Computed values

When the gas-phase ligand exchange TaF5 + SiH2Cl2 → TaHF4 + SiHCl2F is calculated with ωB97M-V//ωB97X-D3(BJ) (remark: not checked against measurements), the activation enthalpy at 298 K (from separated reactants, singlet path) is 58.9 kJ/mol.
We ran r2SCAN+rVV10 with HSE06 band edges on an interstitial B atom in AsGeSe [Pnna] (remark: a lower state may be missing) and found that its zero phonon line (hole capture at charge -1) is 1.36 eV, its relaxation energy (hole capture at charge -1) is 0.12 eV, its mean phonon energy (hole capture at charge -1) is 21 meV, its lower bound on the Huang Rhys factor (hole capture at charge -1) is 5.8, its classical barrier to nonradiative capture (hole capture at charge -1) is 3.11 eV and its emission width at 300 K (hole capture at charge -1) is 0.19 eV.
We ran HSE06 hybrid DFT on an O vacancy with added 2 F near the interface of orthorhombic Hf0.5Zr0.5O2(100) on amorphous SiO2 (orthorhombic Hf$_{0.5}$Zr$_{0.5}$O$_2$ side, distance to interface 1 = 0.3 Å) (remark: one site in one model; not checked against measurements) and found that its binding energy (positive if bound) relative to 2 separate atoms of interstitial F 5.9 Å into the amorphous SiO2 (Fermi level at mid-gap of orthorhombic Hf0.5Zr0.5O2) is 4.30 eV and its binding energy (positive if bound) relative to 2 separate atoms of interstitial F 5.9 Å into the amorphous SiO2 (Fermi level at the CBM of orthorhombic Hf0.5Zr0.5O2) is -0.18 eV.
We ran harmonic transition-state theory on RPBE//rev-vdW-DF2 on CH$_2$C* → CHC* + H* on the Si-terminated tetragonal WSi$_2$(112) surface (remark: the surface itself rearranges) and found that its log10 of the forward rate constant in s⁻¹ (200 °C) is 2.6, its log10 of the forward rate constant in s⁻¹ (300 °C) is 4.4 and its log10 of the forward rate constant in s⁻¹ (400 °C) is 5.7.
We ran r2SCAN+rVV10 on the reaction HfCl4 → HfCl3* + Cl* at a full inhibitor layer of ethanol (bound by EtOH → C2H5O* + ½ H2; 5.4 per nm²) on bare Co(0001) slab (slab cell with a surface area of 1.47 nm²) (remark: the inhibitors move aside, over an unknown barrier) and found that its Bader charge of the reacting Co atom at the transition state is 0.13 e, its Bader charge of the reacting Hf atom at the transition state is 2.22 e and its Bader charge of the reacting Cl atom at the transition state is -0.62 e.
We ran r2SCAN meta-GGA on a vacant Si site near the interface between a SiO$_2$ overlayer and Si$_{0.75}$Ge$_{0.25}$(001) constrained to the in-plane lattice of Si (8.9 Å deep in Si$_{0.75}$Ge$_{0.25}$ from interface 2, site coordinated by 1 Ge and 3 Si) (remark: one site in one model; one charge is only metastable; not converged with the cell's size; the same calculation in HSE06 missed its lab check) and found that its transition level above valence band of Si0.75Ge0.25 (+2/+1) is -0.47 eV and its transition level above valence band of Si0.75Ge0.25 (+1/0) is -0.14 eV.
When P substituting for Ga in GaN (charge state +2, free-carrier scattering neglected, defect concentration 1 × 10²⁰ cm⁻³, directionally averaged) is calculated with HSE06 (partly with r2SCAN force constants) + T-matrix and Boltzmann transport (remark: the same calculation in r2SCAN missed its lab check on dopants that give free carriers; the defect's scattering is probably a little low), the reduction of the lattice thermal conductivity at 300 K is 37 % and the added thermal resistivity at 300 K is 2.5 m K/kW.
When the reaction HfCp2Me2 → Hf(C5H5)2Me* + Me* (HfCp2Me2 = bis(cyclopentadienyl)dimethylhafnium) at a full inhibitor layer of pyridine (bound by pyridine → C5H4N* + ½ H2; 4.7 per nm²), less one molecule per cell, on bare W(110) slab (1.48 nm² slab cell, gas phase at 10 Pa) is calculated with transition-state theory on optB88-vdW//r2SCAN+rVV10 (remark: not checked against measurements; an unconfirmed saddle; with estimated vibrations), the log10 of the rate constant of the reaction from the adsorbed state in s⁻¹ (250 °C) is -10.8.
We ran HSE06 hybrid DFT on the complex formed by Cu substituting for Zn and N substituting for O in OZn (charge 0, spin 1, about C1 symmetry, nucleus: Zn with 1 N at 1.96 Å and 3 O at 1.97 to 2.00 Å, 3.16 Å from the atom with the most spin) and found that its quadrupole coupling eQVzz/h of ⁶⁷Zn is -10.1 MHz, its field-gradient asymmetry η is 0.50, its net spin on the atom (in its Voronoi cell) is 0.018 electrons, its net s spin on the atom (in its PAW sphere) is -0.005 electrons, its net p spin on the atom (in its PAW sphere) is -0.002 electrons and its net d spin on the atom (in its PAW sphere) is 0.022 electrons.
When polar o-HfO$_2$ with 12.5% of the cations replaced by Ti ((001) film, biaxial strain ε = +2%, one quasi-random cation arrangement in a Hf$_{28}$Ti$_4$O$_{64}$ cell) is calculated with GGA-PBEsol (remark: not checked against measurements), the mean static permittivity (at fixed strain) is 33.1, the static permittivity normal to the film (at fixed strain) is 34.2, the mean optical permittivity is 5.39, the static permittivity along the long axis a (at fixed strain) is 25.1, the static permittivity along b (at fixed strain) is 40.2 and the static permittivity along the polar axis c (at fixed strain) is 34.2.
We ran r2SCAN+rVV10 on a single Mo adatom on Mo(110) with 25% of the surface-layer atoms replaced by Ge (remark: the added element's arrangement is assumed) and found that its distance to the nearest Mo atom (at the easiest hop's saddle) is 2.22 Å, its height above the clean surface's outermost atom (at the easiest hop's saddle) is 1.53 Å, its Bader charge (at the easiest hop's saddle) is 0.05 e and its magnitude of its Hirshfeld spin moment (at the easiest hop's saddle) is 0.00 μB.
We ran HSE06-D3(BJ)//r2SCAN+rVV10 with a ωB97M-V cluster correction on the etch step (*O)2SiF2 + HF(g) → (*O)SiF3 + *OH (HF breaking the Si-O back bond) on a-SiO$_2$ with 4.1 F atoms/nm² (site: Si, initial bonds: F 1.56 Å, F 1.58 Å, O 1.60 Å, O 1.61 Å, bond broken: 1.61 Å, cell area: 1.45 nm²) (remark: r2SCAN+rVV10 missed its lab check on barriers; one patch of a glass that a learned potential made; one site of one small amorphous model; the surface is metastable, as it has a lower form) and found that its activation barrier (from the adsorbed state) is 1.07 eV, its transition-state energy (relative to the separated reactants) is 0.85 eV, its reverse barrier is 1.19 eV and its overall barrier (largest rise from any state to a later one) is 1.07 eV.
When a Ga atom (with a share of the trapped electrons; neighbours O at 1.84, 1.88 and 1.96 Å; nearest metal Zn at 2.66 Å; 1.52 Å from the defect) at an O vacancy (charge 0; the missing O was bonded to 1 In, 1 Ga and 2 Zn; nearest metals Ga at 1.5 Å, Zn at 1.7 Å, In at 2.3 Å, Zn at 2.6 Å and Zn at 3.3 Å) in amorphous InGaZnO$_4$ is calculated with LAK ΔSCF on r2SCAN geometries (remark: not checked against measurements; a learned potential made the glass), the core-level Ga 2p binding-energy shift (relative to its element's mean in the defect-free film) is -0.71 eV.
We ran HSE06 hybrid DFT on monoclinic (P21/c) ZrO2 with Sm on 6.25% of the cation sites and compensating vacancies on 1.56% of the O sites (stress-free, one quasi-random Zr30Sm2O63 cell) (remark: not checked against measurements) and found that its mean optical permittivity is 4.44.
When an O atom (bonded to 1 In and 2 Ga; to 2 In and 2 Ga without the defect; 3.28 Å from the defect) at an O vacancy holding one H (charge -1; as H on metal; the missing O was bonded to 2 In, 1 Ga and 1 Zn; nearest metals In at 2.1 Å, Zn at 2.1 Å, Ga at 2.1 Å, In at 2.2 Å and Zn at 3.3 Å) in amorphous indium gallium zinc oxide with an atomic ratio of In:Ga:Zn = 2:1:3 is calculated with r2SCAN meta-GGA (remark: such values missed their lab check; a learned potential made the glass; metals trap two of the electrons, and in HSE06 such forms are almost never as stable as charge +1; includes a lasting rearrangement of the glass; the sign means little, as η is near 1), the quadrupole coupling C_Q of ¹⁷O is -3.00 MHz and the field-gradient asymmetry η is 0.96.
We ran PBEsol at r2SCAN's lattice on the complex formed by As substituting for Si and an interstitial O atom in 4H-CSi (4H, q = +1, C1 defect symmetry) and found that its bond length O-C (at the defect) is 1.379 Å.
We ran HSE06 hybrid DFT on Cr on W's site beside O on Se's site in free-standing monolayer 2H-WSe2 (remark: not checked against measurements) and found that its binding energy (positive if they attract) (between neutral defects) is -0.04 eV.
We ran r2SCAN+rVV10 on Mg and Ti co-doped wurtzite AlN (16.7% and 16.7% of cation sites, respectively) ((0001) film, biaxial strain ε = -3%, one quasi-random cation arrangement in an Al$_{32}$Mg$_8$Ti$_8$N$_{48}$ cell) (remark: this method missed its lab check) and found that its optical permittivity perpendicular to c is 4.93 and its optical permittivity along c is 5.21.
When the reaction Ni(tmeda)Cl2* → Ni(tmeda)Cl* + Cl* on Ni/Si-terminated NiSi(111) (tmeda: tetramethylethylenediamine) is calculated with rev-vdW-DF2 (remark: this method puts whole depositions too far uphill), the reaction energy (each species adsorbed separately) is -2.12 eV.
When hcp Cd (r²SCAN geometry) is calculated with r2SCAN + Boltzmann transport with a constant relaxation time (remark: this method missed its lab check on Hall coefficients for a constant mean free path; the mean Hall coefficient's sign depends on the scattering that is assumed), the ordinary weak-field Hall coefficient at 295 K (negative if electron-like) (field along a) is -0.933 ×10⁻¹⁰ m³/C, the ordinary weak-field Hall coefficient at 295 K (negative if electron-like) (field along c) is 1.26 ×10⁻¹⁰ m³/C and the ordinary weak-field Hall coefficient at 295 K (negative if electron-like) (averaged over directions) is -0.202 ×10⁻¹⁰ m³/C.
We ran GGA-PBEsol on AuScSi [P$\bar{6}$m2] (r²SCAN geometry) and found that its product ρλ of resistivity and mean free path (constant mean free path, along a) is 79.2 ×10⁻¹⁶ Ω m², its product ρλ of resistivity and mean free path (constant mean free path, along c) is 85.8 ×10⁻¹⁶ Ω m² and its product ρλ of resistivity and mean free path (constant mean free path, from the conductivity's mean over directions) is 81.3 ×10⁻¹⁶ Ω m².
When O in-diffusion at Ir(211) (stepped surface) (9.6 at./nm² of adsorbed O (7 per simulation cell), surface-to-subsurface migration of the weakest-bound atom between its most stable sites, final depth up to 2.15 Å, others as surface spectators) is calculated with BEEF-vdW + harmonic transition-state theory on rescaled rev-vdW-DF2 geometries and vibrations (remark: not checked against measurements; rough, as the saddle is mainly a motion of other atoms; the saddle leads to a state with another adatom moved), the log10 of the rate constant in s⁻¹ (200 °C) is -6.1, the log10 of the rate constant in s⁻¹ (300 °C) is -2.8 and the log10 of the rate constant in s⁻¹ (400 °C) is -0.5.
We ran ωB97X-D3(BJ) on gaseous IrO2Br⁻ (doublet, anion of: bromodioxoiridium) and found that its harmonic wavenumber (mode 1 of 6 in ascending order) is 134 cm-1, its harmonic wavenumber (mode 2 of 6 in ascending order) is 164 cm-1, its harmonic wavenumber (mode 3 of 6 in ascending order) is 227 cm-1, its harmonic wavenumber (mode 4 of 6 in ascending order) is 294 cm-1, its harmonic wavenumber (mode 5 of 6 in ascending order) is 904 cm-1 and its harmonic wavenumber (mode 6 of 6 in ascending order) is 988 cm-1.
We ran ωB97M-V//ωB97X-D3(BJ) on gaseous CoClBr2 (name: dibromochlorocobalt) (remark: not checked against measurements; unsure, as CCSD(T) disagrees; an electronic state is unsure) and found that its adiabatic ionization energy (the cation is rearranged) is 9.59 eV.